ReMnIr6 [P4/mmm]
functional: r2SCAN meta-GGA
atomic volume: 14 Å³/atom